Crystal & Space group & Theory & Lowest Γ-point phonon frequency excluding acoustic modes (imaginary reported as negative) [1/cm] \\
\hline
CaPtWO6 & P312 & hybrid DFT (HSE06) & 108.3 \\